Computed values

1. orthorhombic SnGeSi2O8 (No. 71): PET-MAD-S 1.6+D3(BJ) (machine-learned potential) atomic volume 9.2 Å³/atom
2. monoclinic TiTaSi4 (No. 11), (001) biaxial strain, ε = +0.5%: LDA atomic volume 14.2 Å³/atom